DFT results

We ran PBEsol + a wind-force scattering model on the hop of a host Ni atom into an adjacent Ni vacancy in Ni₃Si (trinickel silicide) in No. 221 (2.45 Å jump with fractional vector 0.5, 0, 0.5) (remark: the same calculation in r2SCAN missed its lab check; may be far off, as the crystal has few carriers; not relaxed in its magnetic state; its sign is often wrong in transition metals) and found that its electron-wind coefficient K, the wind's effective charge times the resistivity (negative if pushed along the electron flow) (current along the jump) is -71 μΩ cm.
When the reaction O-H* + Ru(EtCp)2 → O-Ru(EtCp)* + EtCpH (Ru(EtCp)2 = bis(ethylcyclopentadienyl)ruthenium) at a full inhibitor layer of butyl(dimethylamino)dimethylsilane (bound by SiMe2(nBu)(NMe2) + H* → SiC6H15* + C2H7N; 0.7 per nm²) on methylated amorphous SiO2 (a model of SiOCH), with 2.8 Si-CH3 and 1.4 OH per nm² (1.45 nm² cell) is calculated with optB88-vdW//r²SCAN+rVV10 (remark: not checked against measurements; one patch of a glass that a learned potential made; the slab may have a lower form), the transition-state energy (relative to the separated reactants) is 1.59 eV, the activation barrier (from the adsorbed state) is 2.49 eV, the shift of the transition-state energy by the inhibitor (inhibited less uninhibited surface, each at its best site) is 0.78 eV, the reaction energy (from the separated reactants to the adsorbed products) is 0.71 eV and the reaction energy (from the separated reactants to the separated products) is 2.43 eV.
We ran r²SCAN on r²SCAN+rVV10 geometries on a Cl atom (bonded to Mo; one of 2 alike) of intact adsorbed MoO2Cl2 on Si(100)-(2×1) with every dimer capped by one OH and one H, the OH groups aligned on one side of the row (coverage 0.85 per nm²) (remark: at best metastable, as a reacted form is lower) and found that its Bader charge of Cl (ground state) is -0.53 e and its range of the initial-state Cl 2p3/2 shifts over the like atoms (highest less lowest) is 0.17 eV.
We ran r²SCAN+rVV10 on SiMe2Cl2 adsorbed on Ir(111), with a quarter layer of O in fcc hollows (2×2) (coverage 0.98 per nm², intact) (remark: at best metastable, as a reacted form is lower in r2SCAN+rVV10) and found that its net Bader charge on the adsorbate is 0.13 e and its work function change on adsorption is -0.65 eV.